With optB88-vdW//rev-vdW-DF2, we obtain for the reaction star-C4* → CCC* + C* on Ni/Si-terminated NiSi(111) (star-C4: three bare carbon atoms around a fourth) (remark: the same calculation in rev-vdW-DF2 missed its lab check; the surface itself rearranges) an activation barrier from the adsorbed reactant of 1.27 eV.